First-principles data

| Compound | Symmetry | experimental value | Method | Magnetic moment [μB per atom] |
|---|---|---|---|---|
| KVN$_2$ | I$\bar{4}$2d, no. 122 | - | DFT (PBE) | 0.0 |
| BaSrZr$_2$O$_3$N$_2$ | P4mm, no. 99 | - | DFT (r2SCAN) | 0.0 |
| GdPt$_2$ | P6$_3$/mmc, no. 194 | GdPt2 (Fd-3m): saturation moment per atom 2.26 μB | DFT (r2SCAN) | 2.4 |
| La$_2$PdPtBi$_2$ | R3m, no. 160 | - | hybrid DFT (HSE06) | 0.0 |
| ScNiIr2B | P4/mbm | - | DFT (r2SCAN) | 0.2 |
| Na$_5$AuAs$_2$ | R$\bar{3}$m, no. 166 | - | DFT (r2SCAN) | 0.0 |
| LiOsWO$_6$ | Pbcn, no. 60 | - | r2SCAN+rVV10 | 0.3 |
| TlLuHgSe$_3$ | Cmcm, no. 63 | - | rev-vdW-DF2 | 0.0 |